Calculated properties

amorphous TiO2 with 4.1 OH per nm², reaction O-[C5H13O2Si]* + MoCl5 → O-MoCl4* + [C5H13O2Si]Cl* at a full inhibitor layer of trimethoxy(propyl)silane (bound by Si(nPr)(OMe)3 + H* → SiC5H13O2* + CH4O; 2.0 per nm²), less one molecule per cell,, 1.46 nm² cell, gas at 10 Pa by transition-state theory on rev-vdW-DF2//r2SCAN+rVV10 (remark: not checked against measurements; from a constrained structure, not a true saddle; one patch of a glass that a learned potential made; the true top may be higher; with estimated vibrations) => log10[k(400 °C)/s⁻¹] for the adsorbed precursor state reacting 2.7
bare Ru(0001) surface, reaction HfCp(NMe2)3 → Hf(C5H5)(NMe2)2* + NMe2* (HfCp(NMe2)3 = (cyclopentadienyl)tris(dimethylamido)hafnium) at a full inhibitor layer of ethanethiol (bound by EtSH → C2H5S* + ½ H2; 6.3 per nm²), in-plane cell area 1.57 nm², pressure of the gas 10 Pa by transition-state theory on rev-vdW-DF2//r2SCAN+rVV10 (remark: not checked against measurements; from a constrained structure, not a true saddle; with estimated vibrations) => log10[k(250 °C)/s⁻¹] for the adsorbed precursor state reacting -48.7
amorphous SiO2 with 4.1 OH per nm², reaction Ru(chd)(CO)3 → Ru(chd)(CO)2* + CO (Ru(chd)(CO)3 = tricarbonyl(1,3-cyclohexadiene)ruthenium) at a full inhibitor layer of bis(dimethylamino)dimethylsilane (bound by SiMe2(NMe2)2 + H* → SiC4H12N* + C2H7N; 2.1 per nm²), 1.45 nm² cell, gas at 10 Pa by transition-state theory on HSE06-D3(BJ)//r2SCAN+rVV10 (remark: not checked against measurements; one patch of a glass that a learned potential made; the slab has a lower form; with estimated vibrations) => log10[k(250 °C)/s⁻¹] for the adsorbed precursor state reacting -8.9
amorphous WO3 surface bearing 4.1 OH groups per square nanometer, a model of the native oxide on W metal, reaction Ru(dmpd)2 → C14H21Ru* + H* (by C-H scission; Ru(dmpd)2 = bis(2,4-dimethylpentadienyl)ruthenium), in-plane cell area 1.46 nm², pressure of the gas 10 Pa by transition-state theory on rev-vdW-DF2//r2SCAN+rVV10 (remark: this method missed its lab check on sticking probabilities; a higher saddle may lie on the way; an unconfirmed saddle; an upper limit; one patch of a glass that a learned potential made; with estimated vibrations) => log10[k(250 °C)/s⁻¹] for the adsorbed precursor state reacting -4.3